Within DFT-r2SCAN, BaAl2Sn2 [P4/nmm] is found to have a bare Drude plasma energy of 5.35 eV, a lowest unscreened intraband plasma energy over electric-field directions of 1.60 eV, a lowest plasmon energy of 11.86 eV, a solar absorptance at zero transmittance of 39 %, a visible light transmittance of a 10 nm film of 17 % and a width of the photon-energy range with hyperbolic dispersion of 0.69 eV.
orthorhombic AgTi3N [Cmcm] was studied in DFT-r2SCAN, where its bare Drude plasma energy equals 2.92 eV, its lowest unscreened intraband plasma energy over electric-field directions equals 2.21 eV, its lowest plasmon energy equals 14.10 eV, its negative of the ratio of the real to the imaginary part of the permittivity at 633 nm equals 0.16, its solar absorptance at zero transmittance equals 44 % and its visible light transmittance of a 10 nm film equals 26 %.
Within DFT-r2SCAN, BaMgPt$_2$Ga$_2$ [P$\bar{3}$m1, no. 164] is found to have a bare Drude plasma energy of 5.38 eV, a lowest unscreened intraband plasma energy over electric-field directions of 1.76 eV, a lowest plasmon energy of 12.07 eV, a negative of the ratio of the real to the imaginary part of the permittivity at 633 nm of 0.23, a solar absorptance at zero transmittance of 38 % and a visible light transmittance of a 10 nm film of 39 %.
Hf$_2$CoCu [Fm$\bar{3}$m, no. 225] was studied in DFT-r2SCAN, where its bare Drude plasma energy equals 4.41 eV, its lowest plasmon energy equals 15.49 eV, its solar absorptance at zero transmittance equals 46 %, its visible light transmittance of a 10 nm film equals 31 % and its ⟨ε$_2$^inter⟩ (800–2500 nm) equals 30.
HfNbAu$_6$ [C2/m, no. 12] was studied in DFT-r2SCAN, where its bare Drude plasma energy equals 4.11 eV, its lowest unscreened intraband plasma energy over electric-field directions equals 3.94 eV, its lowest plasmon energy equals 11.76 eV, its solar absorptance at zero transmittance equals 44 %, its visible light transmittance of a 10 nm film equals 28 % and its width of the photon-energy range with hyperbolic dispersion equals 0.00 eV.
MgAuZn$_4$ [F$\bar{4}$3m, no. 216] was studied in DFT-r2SCAN, where its bare Drude plasma energy equals 5.76 eV, its lowest plasmon energy equals 12.29 eV, its negative of the ratio of the real to the imaginary part of the permittivity at 633 nm equals 0.37, its solar absorptance at zero transmittance equals 31 %, its visible light transmittance of a 10 nm film equals 9 % and its ⟨ε$_2$^inter⟩ (800–2500 nm) equals 33.
Within DFT-r2SCAN, Ca2La2Rh [P4/mmm] is found to have a bare Drude plasma energy of 2.83 eV, a lowest unscreened intraband plasma energy over electric-field directions of 2.70 eV, a lowest plasmon energy of 9.87 eV, a negative of the ratio of the real to the imaginary part of the permittivity at 633 nm of 0.42, a solar absorptance at zero transmittance of 42 % and a visible light transmittance of a 10 nm film of 38 %.
Sc$_3$OsC$_4$ [C2/m, no. 12] was studied in DFT-r2SCAN, where its bare Drude plasma energy equals 2.98 eV, its lowest unscreened intraband plasma energy over electric-field directions equals 1.88 eV, its lowest plasmon energy equals 22.29 eV, its solar absorptance at zero transmittance equals 55 %, its visible light transmittance of a 10 nm film equals 31 % and its width of the photon-energy range with hyperbolic dispersion equals 0.17 eV.
Hf2Al [I4/mcm] was studied in DFT-r2SCAN, where its bare Drude plasma energy equals 3.72 eV, its lowest unscreened intraband plasma energy over electric-field directions equals 3.12 eV, its lowest plasmon energy equals 16.91 eV, its solar absorptance at zero transmittance equals 46 %, its visible light transmittance of a 10 nm film equals 25 % and its width of the photon-energy range with hyperbolic dispersion equals 0.00 eV.
Within DFT-r2SCAN, Zr5Ga [P-62m] is found to have a bare Drude plasma energy of 2.48 eV, a lowest unscreened intraband plasma energy over electric-field directions of 2.29 eV, a lowest plasmon energy of 16.28 eV, a negative of the ratio of the real to the imaginary part of the permittivity at 633 nm of 0.19, a solar absorptance at zero transmittance of 38 % and a visible light transmittance of a 10 nm film of 17 %.
Within DFT-r2SCAN, Fe$_6$GaAl [P4/mmm, no. 123] is found to have a bare Drude plasma energy of 3.74 eV, a lowest unscreened intraband plasma energy over electric-field directions of 3.61 eV, a lowest plasmon energy of 18.81 eV, a negative of the ratio of the real to the imaginary part of the permittivity at 633 nm of 0.55, a solar absorptance at zero transmittance of 36 % and a visible light transmittance of a 10 nm film of 21 %.
BaNi$_6$As$_2$ [P4/mmm, no. 123] was studied in DFT-r2SCAN, where its bare Drude plasma energy equals 3.11 eV, its lowest unscreened intraband plasma energy over electric-field directions equals 2.31 eV, its lowest plasmon energy equals 12.75 eV, its negative of the ratio of the real to the imaginary part of the permittivity at 633 nm equals 0.47, its solar absorptance at zero transmittance equals 41 % and its visible light transmittance of a 10 nm film equals 35 %.
Within DFT-r2SCAN, ScHf2Pd4Ge4 [Immm] is found to have a bare Drude plasma energy of 2.52 eV, a lowest unscreened intraband plasma energy over electric-field directions of 1.82 eV, a lowest plasmon energy of 16.82 eV, a solar absorptance at zero transmittance of 50 %, a visible light transmittance of a 10 nm film of 24 % and a width of the photon-energy range with hyperbolic dispersion of 0.00 eV.
Zr$_2$Ru$_5$GaSi$_2$ [P4/mbm, no. 127] was studied in DFT-r2SCAN, where its bare Drude plasma energy equals 2.47 eV, its lowest unscreened intraband plasma energy over electric-field directions equals 1.55 eV, its lowest plasmon energy equals 20.76 eV, its solar absorptance at zero transmittance equals 49 %, its visible light transmittance of a 10 nm film equals 20 % and its width of the photon-energy range with hyperbolic dispersion equals 0.00 eV.
LaRhTe [P6$_3$/mmc, no. 194] was studied in DFT-r2SCAN, where its bare Drude plasma energy equals 2.15 eV, its lowest unscreened intraband plasma energy over electric-field directions equals 1.29 eV, its lowest plasmon energy equals 13.61 eV, its solar absorptance at zero transmittance equals 55 %, its visible light transmittance of a 10 nm film equals 24 % and its width of the photon-energy range with hyperbolic dispersion equals 0.15 eV.
Within DFT-r2SCAN, LaPdSi2 [Cmcm] is found to have a bare Drude plasma energy of 4.47 eV, a lowest unscreened intraband plasma energy over electric-field directions of 3.42 eV, a lowest plasmon energy of 15.11 eV, a negative of the ratio of the real to the imaginary part of the permittivity at 633 nm of 0.06, a solar absorptance at zero transmittance of 44 % and a visible light transmittance of a 10 nm film of 30 %.
La3Bi [Pm-3m] was studied in r²SCAN+rVV10, where its bare Drude plasma energy equals 4.76 eV, its lowest plasmon energy equals 10.25 eV, its negative of the ratio of the real to the imaginary part of the permittivity at 633 nm equals 0.79, its solar absorptance at zero transmittance equals 34 %, its visible light transmittance of a 10 nm film equals 34 % and its ⟨ε$_2$^inter⟩ (800–2500 nm) equals 46.
Sr$_2$Pd$_5$Cu$_2$Sb [P4/mbm, no. 127] was studied in DFT-r2SCAN, where its bare Drude plasma energy equals 2.75 eV, its lowest unscreened intraband plasma energy over electric-field directions equals 2.39 eV, its lowest plasmon energy equals 9.69 eV, its solar absorptance at zero transmittance equals 46 %, its visible light transmittance of a 10 nm film equals 22 % and its width of the photon-energy range with hyperbolic dispersion equals 0.00 eV.
Within DFT-r2SCAN, Zr$_2$PtGe [P2$_1$/m, no. 11] is found to have a bare Drude plasma energy of 3.67 eV, a lowest unscreened intraband plasma energy over electric-field directions of 2.94 eV, a lowest plasmon energy of 16.47 eV, a solar absorptance at zero transmittance of 47 %, a visible light transmittance of a 10 nm film of 30 % and a width of the photon-energy range with hyperbolic dispersion of 0.00 eV.
Y$_4$PdAl$_{12}$ [Im$\bar{3}$m, no. 229] was studied in DFT-r2SCAN, where its bare Drude plasma energy equals 3.10 eV, its lowest plasmon energy equals 15.01 eV, its solar absorptance at zero transmittance equals 38 %, its visible light transmittance of a 10 nm film equals 18 % and its ⟨ε$_2$^inter⟩ (800–2500 nm) equals 46.
La$_2$Pt$_3$Al$_4$Sn [P$\bar{4}$m2, no. 115] was studied in DFT-r2SCAN, where its bare Drude plasma energy equals 3.98 eV, its lowest unscreened intraband plasma energy over electric-field directions equals 2.21 eV, its lowest plasmon energy equals 14.51 eV, its negative of the ratio of the real to the imaginary part of the permittivity at 633 nm equals 0.19, its solar absorptance at zero transmittance equals 41 % and its visible light transmittance of a 10 nm film equals 30 %.
tetragonal IrRhScSi2 [I-4m2] was studied in DFT-r2SCAN, where its bare Drude plasma energy equals 4.49 eV, its lowest unscreened intraband plasma energy over electric-field directions equals 3.91 eV, its lowest plasmon energy equals 18.49 eV, its solar absorptance at zero transmittance equals 45 %, its visible light transmittance of a 10 nm film equals 27 % and its width of the photon-energy range with hyperbolic dispersion equals 0.00 eV.
Within DFT-r2SCAN, Sr2Mg2Zn15 [R-3m] is found to have a bare Drude plasma energy of 4.78 eV, a lowest unscreened intraband plasma energy over electric-field directions of 4.62 eV, a lowest plasmon energy of 11.56 eV, a negative of the ratio of the real to the imaginary part of the permittivity at 633 nm of 0.64, a solar absorptance at zero transmittance of 25 % and a visible light transmittance of a 10 nm film of 15 %.
TiNbTe$_4$ [P2/m, no. 10] was studied in r²SCAN+rVV10, where its bare Drude plasma energy equals 3.31 eV, its lowest unscreened intraband plasma energy over electric-field directions equals 1.72 eV, its lowest plasmon energy equals 17.95 eV, its solar absorptance at zero transmittance equals 56 %, its visible light transmittance of a 10 nm film equals 46 % and its width of the photon-energy range with hyperbolic dispersion equals 0.00 eV.